PBEsol run on MnAlB [C2/m], +2.4% biaxial strain in the (001) plane finished: calculated band gap = 0.0 eV
DD-RSH-CAM run on Na2InBiBr6 [R3] finished: calculated band gap = 3.2 eV
r2SCANh run on InAl7As7P [Cm, monoclinic], at 8 GPa finished: calculated band gap = 2.0 eV
BLYP run on Y2AuPd3 [P4mm, tetragonal], +0.5% uniaxial strain along [100] finished: calculated band gap = 0.0 eV
r2SCAN+rVV10 run on SnGeIn2O5 [P3m1, trigonal] finished: calculated band gap = 0.4 eV
SCAN0 run on TlGaSSe [P63mc, hexagonal], +3.6% uniaxial strain along [11-20] finished: calculated band gap = 1.5 eV
BLYP run on In2Te5 [C2/m, monoclinic] finished: calculated band gap = 0.0 eV
r2SCAN+D3(BJ) run on A15 V3Pd, +3.38% shear strain between [001] and [110] finished: calculated band gap = 0.0 eV [expt.: unstrained V3Pd (A15, Pm-3n): band gap 0 eV (a metal, no gap)]
HSE06+D3(BJ) run on SnSHCl [R3m] finished: calculated band gap = 0.5 eV
vdW-DF-cx run on BaMgZn2 [R3m, rhombohedral] finished: calculated band gap = 0.0 eV
HSE06 run on Y2S2Se [Imm2, orthorhombic] finished: calculated band gap = 2.3 eV
PBEsol run on WCo8 [I4/mmm, tetragonal] finished: calculated band gap = 0.0 eV
r2SCAN run on tetragonal TiRh, +3% uniaxial strain along [001] finished: calculated band gap = 0.0 eV [expt.: unstrained TiRh (phase not stated): band gap 0 eV (a metal, no gap)]
PBEsol+DMFT run on Ni2SiO4 spinel, -1.5% uniaxial strain along [111], other dimensions held finished: calculated band gap = 5.4 eV
HSE06 run on Y2Mo2O7 [Fd-3m, cubic], -0.8% uniaxial strain along [001] finished: calculated band gap = 0.0 eV
LDA run on Mo4GaGeC2 [P-6m2, hexagonal], -4.5% uniaxial strain along [0001], other dimensions held finished: calculated band gap = 0.0 eV